DFT results

According to DFT-HSE06, hexagonal CrMoB4 (P6/mmm, hexagonal) has a magnetization M of 0.4 μB per atom. At the DFT-r2SCAN level, monoclinic Hf2Co3Ni4 (C2/m, monoclinic) shows a magnetization M of 0.5 μB per atom. According to DFT-HSE06, tetragonal CoNi12Cu3 (P4/mmm, tetragonal) has a magnetization M of 0.7 μB per atom. According to PBEsol+SOC, cubic Cs2NpI6 (Fm-3m, cubic) has a magnetization M of 0.3 μB per atom. According to AM05, tetragonal Ta4RuFe3 (P4/mmm, tetragonal) has a magnetization M of 0.4 μB per atom. At the DFT (LDA) level, hexagonal ZrNi7 (P-6m2, hexagonal) (lattice fixed to that of NbNi7) shows a magnetization M of 0.1 μB per atom. According to v2-sregTM, CrWO3 (R-3c) has a magnetization M of 0.9 μB per atom. According to DFT-HSE06, hexagonal Hf2FeCo3 (P63/mmc, hexagonal) has a magnetization M of 1.1 μB per atom. According to DFT-PBEsol, Ba2FePtO6 (Fm-3m) (-0.8% biaxial strain in the (110) plane) has a magnetization M of 0.5 μB per atom. According to DFT-PBEsol, tetragonal MnFe5Al6 (P4/mmm, tetragonal) ([110], [001] shear strain component = +2.25%) has a magnetization M of 0.4 μB per atom. At the MS-B86bl level, hexagonal Mo3VS8 (P-6m2, hexagonal) shows a magnetization M of 0.1 μB per atom. At the PBEsol+SOC level, hexagonal EuLiP (P63/mmc, hexagonal) shows a magnetization M of 2.3 μB per atom. At the DFT-r2SCAN level, Tl2RuCl2Br4 (C2/m) (-2.25% biaxial strain in the (010) plane, other dimensions held) shows a magnetization M of 0.2 μB per atom. At the DFT (LDA) level, trigonal Ti2ReSe2Te4 (P3m1, trigonal) shows a magnetization M of 0.0 μB per atom. At the DFT-PBEsol level, tetragonal Mn5Ir (P4/mmm, tetragonal) (remark: doubtful) shows a magnetization M of 0.2 μB per atom. At the MGGAC level, PuIr3B2 (P6/mmm) (+2.4% biaxial strain in the (0001) plane) shows a magnetization M of 0.9 μB per atom. At the DFT-r2SCAN level, monoclinic FeSi (P21/c, monoclinic) (uniaxial [100] strain of -0.8%) shows a magnetization M of 0.5 μB per atom. In experiments on unstrained FeSi (phase not stated), the saturation moment per atom is 0.1 μB (5 K, disordered alloy, per Fe atom, magnetisation measurements). At the DFT-r2SCAN level, trigonal BaMnOsO6 (P312, trigonal) shows a magnetization M of 0.6 μB per atom. According to DFT-PBEsol, trigonal Co2Pt (P-3m1, trigonal) has a magnetization M of 1.2 μB per atom. According to DFT-HSE06, rhombohedral EuCu2Al (R-3m, rhombohedral) has a magnetization M of 1.8 μB per atom. According to r2SCAN+rVV10, monoclinic SnReSe4 (P2/m, monoclinic) has a magnetization M of 0.3 μB per atom. According to GAM, MnRhAsO (Pmmn) (spins parallel) has a magnetization M of 1.2 μB per atom. According to optB88-vdW, orthorhombic TaWIr3Co3 (Amm2, orthorhombic) has a magnetization M of 0.1 μB per atom. At the DFT-PBEsol level, orthorhombic Nb3Mo2Co (Cmmm, orthorhombic) shows a magnetization M of 0.1 μB per atom.